Computed values

At the PBEsol level, hexagonal ZrCuAl [No. 187] shows a bulk modulus of 115 GPa.